Computed values

## Ti-Al-Cu compound TiAlCu₂ in P4/nmm, tetragonal
PBEsol results
bulk modulus: 140 GPa